Sr2VInAl2S8 in P-42m / DFT-PBEsol / formation enthalpy -1.27 eV/atom
Ti6SiC2F6 in P-31m / r2SCAN+D3(BJ) / formation enthalpy -2.15 eV/atom
MgLa$_{2}$FeSe$_{3}$S$_{3}$ in R3, #146 / MACE-MPA-0 (machine-learned potential) / formation enthalpy -1.28 eV/atom
W2Mo5 in I4/mmm / PET-MAD-S 1.6 (machine-learned potential) / formation enthalpy 0.00 eV/atom